| compound | symmetry | system | functional | remark | result |
|---|---|---|---|---|---|
| Si | Fd-3m, no. 227 | fully relaxed (001)[100] shear deformation | r2SCAN meta-GGA | past the first instability in r2SCAN | shortest Si–Si bond length at peak stress among bonds present in the unstrained crystal 2.31 Å; longest Si–Si bond length at peak stress (bonds as defined in the unstrained crystal) 2.43 Å |
| CoSi2 | Fm-3m, no. 225 | fluorite structure, [111] tension at a constant hydrostatic pressure of 4 GPa, other stress components relaxed, stress and strain relative to the hydrostatic state | r2SCAN meta-GGA | the structure may change to another form before the highest stress; past the first instability in r2SCAN | shortest Si–Si bond length at peak stress among bonds present in the unstrained crystal 2.5 Å; longest Si–Si bond length at peak stress (bonds as defined in the unstrained crystal) 3.24 Å; shortest interatomic distance d(Co–Si) at the highest stress for pairs that were neighbours before straining 2.37 Å; maximum Co–Si bond length at peak stress (bonds as defined in the unstrained crystal) 2.77 Å |
| C11b MoSi2 (112)[1-10] symmetric tilt GB with Si on Mo sites | - | segregant areal density 1.22 nm^-2 | r2SCAN meta-GGA | - | closest Si-Si approach 2.42 Å; minimum Si-Mo internuclear distance 2.43 Å; GB expansion along the plane normal, referenced to the clean GB 0.08 Å |
| (201) symmetric tilt boundary with tilt axis [010] in C11b WSi2 | - | - | r2SCAN meta-GGA | a lower structure may exist | closest Si-Si approach 2.38 Å; minimum Si-W internuclear distance 2.51 Å; closest W-W approach 2.52 Å |
| NiSi | Pnma, no. 62 | MnP prototype, lattice parameters b < a < c, [001] compression with the remaining stresses relaxed to zero | r2SCAN meta-GGA | - | shortest Si–Si bond length at peak stress among bonds present in the unstrained crystal 2.73 Å; longest Si–Si bond length at peak stress (bonds as defined in the unstrained crystal) 2.73 Å; shortest interatomic distance d(Ni–Si) at the highest stress for pairs that were neighbours before straining 2.27 Å; maximum Ni–Si bond length at peak stress (bonds as defined in the unstrained crystal) 2.42 Å; shortest Ni–Ni bond length at peak stress among bonds present in the unstrained crystal 2.58 Å; longest Ni–Ni bond length at peak stress (bonds as defined in the unstrained crystal) 2.64 Å |
| (201) twin boundary in C54 TiSi2 | - | with c the longest axis and a the shortest | r2SCAN meta-GGA | - | closest Si-Si approach 2.34 Å; minimum Si-Ti internuclear distance 2.40 Å; closest Ti-Ti approach 2.88 Å |